rVV10 gives a sheet of In2HfSe3 (P21/m) (2 layers) an ionization energy of 4.09 eV.
DFT-r2SCAN predicts that the hexagonal cesium magnesium triiodide(10-10) surface (P6_3/mmc) (t_film = 14.1 Å) has an ionization energy of 5.53 eV.